Calculated properties

At the DFT-PBEsol level, InAu₂Sb (Pmmm) shows a lattice constant a of 3.931 Å, a length of lattice vector b of 4.014 Å, a lattice parameter c of 5.677 Å, a mass density of 11.69 g/cm³ and an average nearest-neighbor distance of 2.809 Å.
According to r²SCAN+D3(BJ), Sb₂AsS₂ (C2/m) has a ΔH_f of -0.27 eV/atom.
According to GW (G0W0@HSE06), CsLiMgS₂ (C2/m) has a calculated smallest direct gap of 5.220 eV.
At the DFT-HSE06 level, Ba₂HfFeO₆ (Fm3̄m) shows a near-Fermi-level density of states (DOS, window half-width ≈ 0.2 eV) of 0.120 states/eV per atom, a spin polarization near E_F of 100 % and a largest single-site spin moment (m_max) of 3.793 μB.
At the DFT-r2SCAN level, ordered Sn₀.₁Ge₀.₃Si₀.₆ (Imm2) (+3% biaxial strain in the (100) plane, other dimensions held) shows a strain-induced change in total energy of 24.12 meV atom⁻¹ and a mean in-plane stress σ_∥ (positive = tensile) of 5.448 GPa.
At the PET-OMat-S (machine-learned potential) level, LaAuGa₆ (P4/mmm) (+2% biaxial strain in the (100) plane) (remark: without LO-TO splitting) shows a highest optical phonon frequency at Γ of 234 1/cm.
At the WC level, B2 PdIn (+2% biaxial strain in the (111) plane) shows a near-Fermi-level density of states (DOS, window half-width ≈ 0.2 eV) of 0.368 states/eV per atom, an average Fermi velocity of 9.618 10⁵ m/s, a strain-induced change in total energy of 7.550 meV atom⁻¹ and a mean in-plane stress σ_∥ (positive = tensile) of 3.960 GPa.
At the DFT-r2SCAN level, SrCaBiSbO₆ (R3) shows a conduction-band effective mass of 0.54 m_0.